crystal, symmetry, case, method, remark, result
AlWSeS3, #38, -, DFT-HSE06, -, calculated band gap 0.00 eV
Mg2GaPN4, Pmn21, -0.8% biaxial strain in the (001) plane, DFT-r2SCAN, -, "energy relative to the unstrained cell 1.646 meV/atom; mean in-plane stress, positive in tension -3.043 GPa"
BaNa2P2, #139, -, DFT-PBEsol, -, elastic constant C44 27.37 GPa; Poisson's ratio (Hill average) 0.211; longitudinal speed of sound in a polycrystal 4.715 km/s; transverse speed of sound in a polycrystal 2.852 km/s; elastic Debye temperature 324.3 K
Cu2LaSi3, #191, -, MACE-MPA-0 (machine-learned potential), without LO-TO splitting, highest zone-center phonon frequency 273 cm-1
GaMg3N, #221, -, vdW-DF2, without LO-TO splitting, highest zone-center phonon frequency 453 cm-1
PdCu2V, #139, -, SevenNet-0 (machine-learned potential), -, bulk modulus 137 GPa
Cs2HfBr6 (cesium hafnium bromide), #166, -, DFT (LDA), -, calculated smallest direct gap 3.045 eV
WNb, #129, -, DFT-HSE06, -, density of states within about 0.2 eV of the Fermi level 0.501 states/eV per atom; mean Fermi velocity 8.787 10⁵ m/s
AlIrS, #31, -, TASK, -, mean electron effective mass 0.63 m_e
LiGaSSe, I212121, -3% biaxial strain in the (010) plane, DFT-PBEsol, -, calculated band gap 2.56 eV
AlNi2Fe2, #166, -, DFT-PBEsol, -, net magnetic moment 1.11 μB/atom
MgK2SiS4, #121, -, AM05, -, mean electronic relative permittivity 4.072; long-wavelength refractive index (mean over directions) 2.018; birefringence (extraordinary less ordinary index) 0.103